DFT results

formula & system & method & remark & result \\
\hline
amorphous SiO2 with 4.1 OH per nm² & reaction [CHO2]* + MoCl5 → Cl* + [CHO2]MoCl4 at a full inhibitor layer of HCOOH (bound by HCOOH + OH* → CHO2* + H2O; 4.1 per nm²), less one molecule per cell,, 1.45 nm² cell, gas at 10 Pa & transition-state theory on r2SCAN+rVV10 & not checked against measurements; a higher saddle may lie on the way; an unconfirmed saddle; one patch of a glass that a learned potential made; the slab has a lower form; with estimated vibrations & Arrhenius parameter E$_{a}$ for the rate constant from the adsorbed state at 400 °C 1.29 eV; log10 of the frequency factor for reaction of the adsorbed molecule in s⁻¹ at 400 °C 12.6; lg(k/s⁻¹) for the reaction starting from the adsorbed state, 400 °C 2.9; log10 of the backward rate constant (s⁻¹) at 400 °C 7.7; log10 of the probability of reaction per gas-surface collision at 400 °C -7.8 \\
β-Si3N4(0001) with 6.0 OH and 6.0 NH per nm², carrying the product of O-H* + MoO2(acac)2 → O-MoO2(acac)* + Hacac & reaction MoO2(acac)* + H2 → MoHO2* + Hacac, 10 Pa gas pressure, 1.50 nm² cell & transition-state theory on rev-vdW-DF2//r2SCAN+rVV10 & not checked against measurements; the slab has a lower form & Arrhenius parameter E$_{a}$ for the rate constant from the adsorbed state at 250 °C 1.22 eV; lg(k/s⁻¹) for the reaction starting from the adsorbed state, 250 °C -2.1; log10 of the backward rate constant (s⁻¹) at 250 °C 10.9; E$_{a}$,des of the gaseous product at 250 °C (Arrhenius) 0.68 eV; log10 k in s⁻¹ for the product desorption step at 250 °C 11.6; log10 of the probability of reaction per gas-surface collision at 250 °C -14.8 \\